Calculated properties

HSE06 on r2SCAN geometries gives an O atom (bonded to 1 In and 2 Ga; 2.51 Å from the defect) at an O vacancy holding one H (charge +1; as H on metal; the missing O was bonded to 1 In, 2 Ga and 1 Zn; nearest metals Ga at 1.7 Å, In at 2.5 Å, Ga at 2.6 Å, Zn at 2.7 Å and Ga at 3.4 Å) in low-density a-InGaZnO4 model with ρ = 5.53 g·cm⁻³ (remark: such values missed their lab check; a learned potential made the glass) a C_Q (e²qQ/h) of ¹⁷O of 5.87 MHz.